compound & symmetry & functional & result & experiment \\
\hline
LaF$_{3}$ & P6$_{3}$/m & r2SCAN meta-GGA & shear modulus (Hill average) 22.46 GPa; Young's modulus (Hill average) 59.15 GPa; elastic constant C11 62.97 GPa; elastic constant C12 42.91 GPa; elastic constant C13 37.15 GPa & LaF3 (P-3c1): shear modulus = 46 GPa, Young's modulus = 120 GPa \\
In4Si3GeO14 & R-3m & MACE-MPA-0 (machine-learned potential) & shear modulus (Hill average) 87.99 GPa; Young's modulus (Hill average) 231.6 GPa; elastic constant C11 357.8 GPa; elastic constant C12 162.3 GPa; elastic constant C13 171.4 GPa; elastic constant C33 220.4 GPa & - \\